First-principles data

5-layer stack of MoS2 in AbA CaC BcB CbC BcB stacking, sites lettered from the bottom, anions in capitals
functional: HSE06 on r²SCAN+rVV10 geometries
remark: not checked against measurements
conduction band minimum at K relative to the top vacuum level: -4.219 eV
proportion of the conduction-band-edge state localised in layer 1 from the bottom: 0.00 %
proportion of the conduction-band-edge state localised in layer 2 from the bottom: 0.00 %
proportion of the conduction-band-edge state localised in layer 3 from the bottom: 50 %
proportion of the conduction-band-edge state localised in layer 4 from the bottom: 50 %
proportion of the conduction-band-edge state localised in layer 5 from the bottom: 0.00 %

a 5-layer stack of BN in Ab Bc Ca Ac Cb stacking, sites lettered from the bottom, anions in capitals
functional: r²SCAN+rVV10
remark: not checked against measurements
conduction band minimum at M relative to the top vacuum level: -1.113 eV
proportion of the conduction-band-edge state localised in layer 1 from the bottom: 3 %
proportion of the conduction-band-edge state localised in layer 2 from the bottom: 16 %
proportion of the conduction-band-edge state localised in layer 3 from the bottom: 36 %
proportion of the conduction-band-edge state localised in layer 4 from the bottom: 34 %
proportion of the conduction-band-edge state localised in layer 5 from the bottom: 11 %

5-layer stack of H-MoTe2 in AbA CaC AbA CaC AbA stacking, sites lettered from the bottom, anions in capitals
functional: r²SCAN+rVV10
remark: not checked against measurements
CBM energy at 0.60 of the distance from Γ to K, referenced to the top-surface vacuum level: -4.011 eV
proportion of the conduction-band-edge state localised in layer 1 from the bottom: 8 %
proportion of the conduction-band-edge state localised in layer 2 from the bottom: 28 %
proportion of the conduction-band-edge state localised in layer 3 from the bottom: 28 %
proportion of the conduction-band-edge state localised in layer 4 from the bottom: 28 %
proportion of the conduction-band-edge state localised in layer 5 from the bottom: 8 %

5-layer stack of WSe2 in AbA BcB CaC AbA CaC stacking, sites lettered from the bottom, anions in capitals
functional: rev-vdW-DF2 with spin-orbit coupling
remark: not checked against measurements
CBM energy at 0.56 of the distance from Γ to K, referenced to the top-surface vacuum level: -4.143 eV
proportion of the conduction-band-edge state localised in layer 1 from the bottom: 27 %
proportion of the conduction-band-edge state localised in layer 2 from the bottom: 38 %
proportion of the conduction-band-edge state localised in layer 3 from the bottom: 23 %
proportion of the conduction-band-edge state localised in layer 4 from the bottom: 8 %
proportion of the conduction-band-edge state localised in layer 5 from the bottom: 3 %

5-layer stack of WS2 in AbA BaB CbC BaB AbA stacking, sites lettered from the bottom, anions in capitals
functional: HSE06 on r²SCAN+rVV10 geometries
remark: not checked against measurements
conduction band minimum at K relative to the top vacuum level: -3.853 eV
proportion of the conduction-band-edge state localised in layer 1 from the bottom: 0.00 %
proportion of the conduction-band-edge state localised in layer 2 from the bottom: 0.00 %
proportion of the conduction-band-edge state localised in layer 3 from the bottom: 100 %
proportion of the conduction-band-edge state localised in layer 4 from the bottom: 0.00 %
proportion of the conduction-band-edge state localised in layer 5 from the bottom: 0.00 %